[SevenNet-l3i5 (machine-learned potential)] tetragonal TiNb7 in P4/mmm: heat of formation = 0.0 eV atom⁻¹
[GGA-PBEsol] orthorhombic MnCd7SeTe7 in Pmm2: heat of formation = -0.3 eV atom⁻¹
[PET-OMat-S (machine-learned potential)] monoclinic Ca2Fe2N3 in C2/m: heat of formation = -0.6 eV atom⁻¹
[GGA-PBEsol] rhombohedral ZnAl4As4Te in R3m: heat of formation = -0.4 eV atom⁻¹
[HSE] tetragonal Sr5Pd in P4/mmm: heat of formation = -0.2 eV atom⁻¹
[rev-vdW-DF2] trigonal VSn4S4Se6 in P3m1: heat of formation = -0.4 eV atom⁻¹
[WC] rhombohedral Na2MgSnCl6 in R3: heat of formation = -1.8 eV atom⁻¹
[rMS-RPBEl] monoclinic Mg2CdI6 in C2/m (remark: doubtful: it includes the strain energy of another functional's geometry): heat of formation = -0.9 eV atom⁻¹
[LDA] RhCu7 in Fm-3m: heat of formation = 0.0 eV atom⁻¹
[GGA-PBEsol] Co5CuTi6 in Cmmm: heat of formation = -0.3 eV atom⁻¹
[GGA-PBEsol] triclinic HfZn3AlGa2 in P1: heat of formation = -0.2 eV atom⁻¹
[HSE] orthorhombic Ca2LaCuSe4 in Cmmm: heat of formation = -1.8 eV atom⁻¹
[BEEF-vdW] Sr2OSe in P4/nmm: heat of formation = -2.4 eV atom⁻¹
[r²SCAN] CdGa4P4S in R3m: heat of formation = -0.6 eV atom⁻¹
[GGA-PBEsol] monoclinic IrNiCu2Ag3 in Cm: heat of formation = 0.3 eV atom⁻¹
[GGA-PBEsol] hexagonal Na3Sr3Sb2Bi in P-62m: heat of formation = -0.8 eV atom⁻¹
[HSE] rhombohedral ZnGeSb2 in R3m (remark: doubtful: it includes the strain energy of another functional's geometry): heat of formation = 0.0 eV atom⁻¹
[GGA-PBEsol] RbMg4P3 in R-3m: heat of formation = -0.6 eV atom⁻¹
[rSCAN] trigonal CoCuSn2 in P-3m1 (remark: doubtful: it includes the strain energy of another functional's geometry): heat of formation = 0.1 eV atom⁻¹
[r²SCAN] orthorhombic NaTlAu2I4 in I222: heat of formation = -0.7 eV atom⁻¹
[rev-vdW-DF2] monoclinic Zr3SnSe2Te6 in P2/m: heat of formation = -0.8 eV atom⁻¹
[GGA-PBEsol] Co7Ni2 in P-31m: heat of formation = 0.0 eV atom⁻¹
[PET-OMat-S (machine-learned potential)] rhombohedral Ba8InN4 in R-3m: heat of formation = -0.4 eV atom⁻¹
[BEEF-vdW] Sc4W3S in Cmmm: heat of formation = 0.3 eV atom⁻¹
[GGA-PBEsol] orthorhombic ZnGaF5 in Immm: heat of formation = -2.4 eV atom⁻¹
[GGA-PBEsol] trigonal Nb2Ru in P-3m1: heat of formation = -0.2 eV atom⁻¹
[PET-OMAD-S (machine-learned potential)] hexagonal NaGeSb in P63mc: heat of formation = -0.2 eV atom⁻¹
[MS2] trigonal CsGeO6Cl in P312 (remark: doubtful: it includes the strain energy of another functional's geometry): heat of formation = -0.5 eV atom⁻¹
[GAM] LaAu2Hg2 in I4/mmm: heat of formation = -0.1 eV atom⁻¹
[mBEEF] monoclinic Cu4In2SnSb in Pm (remark: doubtful: it includes the strain energy of another functional's geometry): heat of formation = 0.0 eV atom⁻¹
[AM05] tetragonal V2Al in I4/mmm: heat of formation = -0.2 eV atom⁻¹
[PET-OMat-S (machine-learned potential)] monoclinic Hf2Cr in C2/m: heat of formation = 0.1 eV atom⁻¹